C3H8CuN2O4 (P2_1/c) by r²SCAN+rVV10 shifted to the HSE06 gap -> n(0) 1.67, electronic dielectric constant 2.77, refractive index at 589 nm 1.69, Δn (long-wavelength limit) 0.119, optical anisotropy Δn (589 nm) 0.125, Abbe coefficient 33
Ag2SnSeS2 (Cmc2_1) by r²SCAN+rVV10 shifted to the HSE06 gap -> n(0) 2.80, electronic dielectric constant 7.81, refractive index at 589 nm 2.99, Δn (long-wavelength limit) 0.162, optical anisotropy Δn (589 nm) 0.221, direct absorption onset at α = 1 μm⁻¹ 1.07 eV
NaAgCdF4 (Imma) by r²SCAN shifted to the HSE06 gap -> n(0) 1.51, electronic dielectric constant 2.29, refractive index at 589 nm 1.53, Δn (long-wavelength limit) 0.005, optical anisotropy Δn (589 nm) 0.004, Abbe coefficient 46
Cd4TeSe3 (P-43m) by r²SCAN+rVV10 shifted to the HSE06 gap -> n(0) 2.55, electronic dielectric constant 6.51, refractive index at 589 nm 2.73, direct absorption onset at α = 1 μm⁻¹ 1.42 eV, calculated E_onset − Eg 0.02 eV, direct absorption onset at α = 10 μm⁻¹ 2.91 eV